TASK gives MgSSe2Te3Zn5 in Pm, monoclinic an average electron effective mass of 0.20 m_e. DFT (r2SCAN) gives Cl6CoSn in R-3, rhombohedral a GH of 22.68 GPa, an E_VRH of 55.44 GPa, a C11 of 54.52 GPa, a C12 of 12.61 GPa, a C13 of 24.17 GPa and a C33 of 78.47 GPa.